zinc-blende CdS (F-43m) by evGW0 from r2SCAN => Eg^dir (evGW₀) 2.50 eV [measured: band gap = 2.42 eV (sphalerite, 298 K)]
Bi2GeTe4 (R3m) by evGW0 from r2SCAN => Eg^dir (evGW₀) 0.60 eV [measured: Bi2GeTe4 (R-3m): optical gap = 0.23 eV (298 K)]
In5Se7Tl (P21/m) by evGW0 from r2SCAN => Eg^dir (evGW₀) 1.03 eV
Ag3La3Sb4 (I-43d) by evGW0 from r2SCAN => Eg^dir (evGW₀) 1.01 eV